crystal & space group & system & method & remark & result \\
\hline
Ru$_{2}$Rh & Cmcm, No. 63 & - & DFT-r2SCAN & - & mean density of states in a window of roughly ±0.2 eV centred on E$_{F}$ 0.849 states/eV per atom \\
Co$_{2}$Ag$_{2}$AlAs & P3m1, No. 156 & +3% axial strain in the [0001] direction & optB86b-vdW & - & mean density of states in a window of roughly ±0.2 eV centred on E$_{F}$ 0.691 states/eV per atom; E(ε) − E(0) 2.394 meV per atom; σ (uniaxial, tension positive) 1.716 GPa \\
In2Sb2SeTe5 & Cm & - & PBE+D3(BJ) & doubtful & mean density of states in a window of roughly ±0.2 eV centred on E$_{F}$ 0.235 states/eV per atom \\
AuGaAl & F-43m & - & DFT-r2SCAN & - & mean density of states in a window of roughly ±0.2 eV centred on E$_{F}$ 0.279 states/eV per atom; average Fermi velocity 12.05 10⁵ m/s; Voigt–Reuss–Hill shear modulus 31.75 GPa; Young's modulus E in the Hill approximation 86.95 GPa; elastic modulus C$_{11}$ 137.5 GPa; elastic modulus C$_{12}$ 97.72 GPa \\